reaction ZnCl2(g) + Si2H6(g) → Zn(SiH3)Cl(g) + SiH3Cl(g)
functional: ωB97X-D3(BJ)
Zn-Si distance (new bond in the first product): 2.34 Å
Zn-Si Mayer bond order (new bond in the first product): 0.98
Hirshfeld charge on the Zn in the first product: 0.42 e
Si-Cl distance (new bond in the second product): 2.05 Å
Si-Cl Mayer bond order (new bond in the second product): 1.13
Hirshfeld charge on the Si in the second product: 0.34 e